DFT results

Zr2Ir2BiAs (Pm) by r²SCAN => number of electrons in occupied 4d states per Zr atom 3.0, mean energy of the filled zirconium 4d states measured from the valence band edge -2.27 eV, number of electrons in occupied 5d states per Ir atom 8.1, mean energy of the filled iridium 5d states measured from the valence band edge -2.76 eV, number of electrons in occupied 6s states per Bi atom 1.6, mean energy of the filled bismuth 6s states measured from the valence band edge -11.66 eV
UAsSe4 (#10) by r²SCAN+rVV10 => number of electrons in occupied 6d states per U atom 2.6, number of electrons in occupied 5f states per U atom 2.8, mean energy of the filled uranium 5f states measured from the valence band edge -0.69 eV, number of electrons in occupied 4s states per As atom 1.9, mean energy of the filled arsenic 4s states measured from the valence band edge -9.64 eV, number of electrons in occupied 4p states per As atom 2.6
MnNiRhGa (F-43m) by r²SCAN => number of electrons in occupied 4s states per Ga atom 1.2, gallium 4s band centre (filled states only, Fermi level at zero) -7.73 eV, number of electrons in occupied 4p states per Ga atom 2.6, gallium 4p band centre (filled states only, Fermi level at zero) -4.09 eV
KIn2PuBr6 (R3) by r²SCAN+U => number of electrons in occupied 5f states per Pu atom 5.2, mean energy of the filled plutonium 5f states measured from the valence band edge -0.81 eV, number of electrons in occupied 4p states per Br atom 5.4, mean energy of the filled bromine 4p states measured from the valence band edge -2.24 eV
UCaK4Si4O14 (#118) by r²SCAN => number of electrons in occupied 3p states per K atom 6.0, mean energy of the filled potassium 3p states measured from the valence band edge -11.80 eV, number of electrons in occupied 6d states per U atom 1.8, mean energy of the filled uranium 6d states measured from the valence band edge -3.39 eV, number of electrons in occupied 5f states per U atom 2.5, mean energy of the filled uranium 5f states measured from the valence band edge -1.93 eV
YLaSe3 (#62) by r²SCAN+rVV10 => number of electrons in occupied 5d states per La atom 1.8, number of electrons in occupied 4f states per La atom 0.2, mean energy of the filled lanthanum 4f states measured from the valence band edge -1.67 eV, number of electrons in occupied 4d states per Y atom 1.8, number of electrons in occupied 4p states per Se atom 4.7, mean energy of the filled selenium 4p states measured from the valence band edge -2.22 eV
AlGaO3 (#33) by r²SCAN => number of electrons in occupied 2p states per O atom 5.1, mean energy of the filled oxygen 2p states measured from the valence band edge -2.61 eV
BaCoPO4F (#19) by r²SCAN+U => number of electrons in occupied 5p states per Ba atom 6.0, mean energy of the filled barium 5p states measured from the valence band edge -10.77 eV, number of electrons in occupied 3d states per Co atom 7.2, mean energy of the filled cobalt 3d states measured from the valence band edge -2.44 eV, number of electrons in occupied 3p states per P atom 1.1, mean energy of the filled phosphorus 3p states measured from the valence band edge -5.55 eV
SnSc2LiO (#123) by r²SCAN => number of electrons in occupied 2p states per O atom 5.1, oxygen 2p band centre (filled states only, Fermi level at zero) -6.38 eV
Ti6FeSb2 (P-62m) by r²SCAN => number of electrons in occupied 3d states per Ti atom 3.0, titanium 3d band centre (filled states only, Fermi level at zero) -1.44 eV, number of electrons in occupied 3d states per Fe atom 6.9, iron 3d band centre (filled states only, Fermi level at zero) -2.20 eV, number of electrons in occupied 5s states per Sb atom 1.5, antimony 5s band centre (filled states only, Fermi level at zero) -10.46 eV
C36H26Cd2Cl4N8 (#2) by r²SCAN+rVV10 => number of electrons in occupied 1s states per H atom 0.7, mean energy of the filled hydrogen 1s states measured from the valence band edge -6.34 eV, number of electrons in occupied 3p states per Cl atom 5.7, mean energy of the filled chlorine 3p states measured from the valence band edge -1.75 eV
ZnPt2CaSr (#44) by r²SCAN => number of electrons in occupied 5d states per Pt atom 9.4, platinum 5d band centre (filled states only, Fermi level at zero) -3.12 eV, number of electrons in occupied 3d states per Zn atom 10, zinc 3d band centre (filled states only, Fermi level at zero) -7.37 eV